DFT results

[TASK] zinc-blende GaSb [F-43m]: calculated energy gap = 0.80 eV [experimental value: band gap 0.72 eV (cubic, 300 K)]
[PBEsol] Ca4P2HI [R-3m]: electron effective mass m* = 0.58 m₀